PBEsol run on single tantalum adatom on the silicon (100)-(2×1) surface with one hydrogen atom bonded to every dimer atom, adsorbate–surface reactions permitted (remark: the same calculation in r2SCAN+rVV10 missed its lab check; it reacts with the surface, and a lower structure may well be missing) finished: Eb = E_slab + E_atom − E_slab+atom = 5.91 eV
RPBE run on one In atom adsorbed on O-covered TiN(111) (1 ML O at the positions of the next N plane), unreacted with the surface (remark: the same calculation in r2SCAN+rVV10 missed its lab check; an idealized termination) finished: Eb = E_slab + E_atom − E_slab+atom = 2.19 eV